crystal & space group & system & functional & remark & result \\
\hline
FrRuF$_6$(11-20) surface & R-3m & 4.1 Å thick layer & DFT-HSE06 & - & IP 9.24 eV \\
Sc$_2$InAlN$_4$ & R3m & phosphorus incorporated on the nitrogen sublattice (next to 3 Al and 3 In), 1/16 substitution & DFT-r2SCAN & - & calculated largest energy gap near the Fermi level 1.025 eV; calculated ε(lowest unoccupied) − ε(highest occupied) 1.025 eV \\
A15 triniobium germanide & - & vanadium incorporated on the niobium sublattice, 1/24 substitution & r2SCAN+rVV10 & - & energy of substitution 0.16 eV \\
trilithium arsenide (Li$_3$As) & P6$_3$/mmc & neutral vacancy on the arsenic sublattice, 24-atom host supercell & rev-vdW-DF2 & doubtful: the moment doesn't fit the electron count, so bands are partly filled on this k-mesh & net spin magnetisation per cell 0.817 μB; maximum site-projected spin moment 0.018 μB \\